r²SCAN run on La4O3 [I4/mmm], +1% biaxial strain in the (001) plane finished: relative change in the (001) interplanar spacing = -1.008 %
r²SCAN run on IrRbCsCl4Br2 [I-4m2], +2.4% biaxial strain in the (001) plane finished: relative change in the (001) interplanar spacing = -2.959 %
PBEsol run on Cu2EuBaSe2F2 [P4mm], +1% biaxial strain in the (001) plane finished: relative change in the (001) interplanar spacing = -1.239 %
PBEsol run on Mn3Fe3PtCo [P4mm], -0.75% biaxial strain in the (001) plane (remark: doubtful) finished: relative change in the (001) interplanar spacing = 0.646 %
PBEsol run on In2AgMnTe4 [I-42m], +3% biaxial strain in the (001) plane finished: relative change in the (001) interplanar spacing = -4.760 %
PBEsol run on CoAu5 [P4/mmm], +1.5% biaxial strain in the (001) plane finished: relative change in the (001) interplanar spacing = -2.427 %
r²SCAN run on stannite copper cadmium germanium selenide, -2% biaxial strain in the (001) plane finished: relative change in the (001) interplanar spacing = 2.660 %
r²SCAN run on Al10Cu2MoW3 [P4/mmm], -1% biaxial strain in the (001) plane finished: relative change in the (001) interplanar spacing = 0.445 %
r²SCAN run on CuSbAs2 [I-42d], -1.5% biaxial strain in the (001) plane finished: relative change in the (001) interplanar spacing = 1.625 %
PBEsol run on double perovskite OsCuBa2O6, -4.5% biaxial strain in the (001) plane finished: relative change in the (001) interplanar spacing = 8.389 %
PBEsol run on Cr2YSi2 [I4/mmm], -1% biaxial strain in the (001) plane finished: relative change in the (001) interplanar spacing = 0.639 %
r2SCAN+rVV10 run on Ni5GaSe2 [I4/mmm], -3% biaxial strain in the (001) plane finished: relative change in the (001) interplanar spacing = 3.057 %
PBEsol run on Mn3N2 [I4/mmm], -1% biaxial strain in the (001) plane (remark: not the ground state) finished: relative change in the (001) interplanar spacing = 0.686 %
r²SCAN run on InPt5Ge [P4/mmm], +0.75% biaxial strain in the (001) plane finished: relative change in the (001) interplanar spacing = -0.877 %
PBEsol run on Ni9Co2As [P4/mmm], -2.4% biaxial strain in the (001) plane finished: relative change in the (001) interplanar spacing = 2.749 %
r²SCAN run on Sc5IrIn4 [P4/mmm], +0.5% biaxial strain in the (001) plane finished: relative change in the (001) interplanar spacing = -0.676 %
r²SCAN run on CuNi2Ru3 [P4mm], -1.5% biaxial strain in the (001) plane finished: relative change in the (001) interplanar spacing = 2.106 %
PBEsol run on Zn2NiCo11Ru2 [I4/mmm], +1% biaxial strain in the (001) plane finished: relative change in the (001) interplanar spacing = -1.210 %
r²SCAN run on Pb2TiCaO6 [P4mm], +1.5% biaxial strain in the (001) plane finished: relative change in the (001) interplanar spacing = -3.786 %
r²SCAN run on TiPtGe [P4/nmm], +0.75% biaxial strain in the (001) plane finished: relative change in the (001) interplanar spacing = -0.727 %
r²SCAN run on CdAg4La5 [P4/mmm], -1% biaxial strain in the (001) plane finished: relative change in the (001) interplanar spacing = 1.256 %
r²SCAN run on RhTa4 [I4/m], -3% biaxial strain in the (001) plane finished: relative change in the (001) interplanar spacing = 3.551 %
HSE06 run on Sr3AsClBr2 [P4/mmm], +0.5% biaxial strain in the (001) plane finished: relative change in the (001) interplanar spacing = -0.126 %
PBEsol run on ScGdSi [I4/mmm], +4.5% biaxial strain in the (001) plane finished: relative change in the (001) interplanar spacing = -2.032 %
PBEsol run on BaSrTi2Sn4O12 [I4mm], -1% biaxial strain in the (001) plane finished: relative change in the (001) interplanar spacing = 2.856 %
r²SCAN run on V7Rh [I4/mmm], -3% biaxial strain in the (001) plane finished: relative change in the (001) interplanar spacing = 2.815 %
PBEsol run on NiPdPt2Co2 [P4mm], -1.5% biaxial strain in the (001) plane finished: relative change in the (001) interplanar spacing = 1.703 %
r²SCAN run on NiFeCaSi2 [I-4m2], -2% biaxial strain in the (001) plane finished: relative change in the (001) interplanar spacing = 1.644 %
r²SCAN run on ULi4O5 [I4/m], +1.5% biaxial strain in the (001) plane finished: relative change in the (001) interplanar spacing = -0.784 %
HSE06+D3 run on C13H12N2O2 [P-1], +0.8% biaxial strain in the (001) plane finished: relative change in the (001) interplanar spacing = -1.230 %
r²SCAN run on Bi4Sr4K2RbCs [I4mm], +0.8% biaxial strain in the (001) plane finished: relative change in the (001) interplanar spacing = -0.726 %
r²SCAN run on SnMg2SiN4 [I-4], -3% biaxial strain in the (001) plane finished: relative change in the (001) interplanar spacing = 3.742 %